Simulation summary

crystal  space group  functional  remark  ΔH_mix relative to SrCl2 (Fm-3m) and BaCl2 (Fm-3m) [meV/atom]
Ba3SrCl8  Pm-3m, No. 221  r²SCAN50  doubtful: it includes the strain energy of another functional's geometry  5.998
BaSrCl4  P4/mmm, No. 123  WC  doubtful: it includes the strain energy of another functional's geometry  7.186